Computed values

Calculations on HfO2 in the antipolar Pbca structure, dual-substituted on the cation sublattice with 9.38% Ga and 9.38% P (fully relaxed Hf26Ga3P3O64 supercell, one special quasi-random structure) with r2SCAN+rVV10 yield a mean Bader charge of Ga of 2.00 e, a mean Bader charge of Hf of 2.73 e, a mean Bader charge of P of 3.81 e and a mean Bader charge of O of -1.38 e.

With r2SCAN+rVV10, we obtain for GaN in the flat-layer P6_3/mmc-type hexagonal structure (planarity imposed), 33.3% of cation sites occupied by Lu (in-plane lattice fixed to that of wurtzite (0001) at 0% biaxial strain, one Ga32Lu16N48 special quasirandom structure) a mean Bader charge of Ga of 1.65 e, a mean Bader charge of Lu of 1.94 e and a mean Bader charge of N of -1.75 e.

With r2SCAN+rVV10, we obtain for (Zn, Hf) co-doped layered hexagonal GaN with 16.7% Zn and 16.7% Hf on the cation sites, layers held flat (in-plane lattice fixed to that of wurtzite (0001) at 0% biaxial strain, one Ga32Zn8Hf8N48 special quasirandom structure) a mean Bader charge of Ga of 1.68 e, a mean Bader charge of Zn of 1.11 e, a mean Bader charge of Hf of 2.35 e and a mean Bader charge of N of -1.70 e.

With r2SCAN+rVV10, we obtain for zinc- and molybdenum-codoped wurtzite GaN, with 37.5% and 12.5% of cation sites occupied, respectively (fully relaxed Ga24Zn18Mo6N48 supercell, one special quasi-random structure) a mean Bader charge of Ga of 1.66 e, a mean Bader charge of Zn of 1.13 e, a mean Bader charge of Mo of 2.19 e and a mean Bader charge of N of -1.53 e.

Calculations on Hf0.5Zr0.5O2 in the antipolar Pbca structure, dual-substituted on the cation sublattice with 6.25% Ga and 6.25% P (fully relaxed Hf14Zr14Ga2P2O64 supercell, one special quasi-random structure) with r2SCAN+rVV10 yield a mean Bader charge of Ga of 2.01 e, a mean Bader charge of Hf of 2.73 e, a mean Bader charge of Zr of 2.69 e, a mean Bader charge of P of 3.84 e and a mean Bader charge of O of -1.37 e.